Cu2ZnGeTe4 (102) surface (I-42m) by r2SCAN+rVV10 -> surface energy σ 0.53 J/m^2